Simulation summary

HSE06-D3(BJ)//r²SCAN+rVV10 run on a-SiO2 at a surface coverage of 4.1 OH/nm², reaction O-H* + O-In(OH)2* → (O)2In(OH)* + H2O (condensation; following O-H* + InMe3 → O-InMe2* + CH4 and then O-InMe2* + H2O → O-InMe(OH)* + CH4 and then O-InMe(OH)* + H2O → O-In(OH)2* + CH4; the grafted In is bonded to one O and one OH of the surface), lateral cell size 1.45 nm² (remark: not checked against measurements; one patch of a glass that a learned potential made) finished: activation barrier = 0.22 eV, reverse barrier (from the adsorbed products) = 0.15 eV, overall barrier (largest rise from any state to a later one, desorption included) = 0.98 eV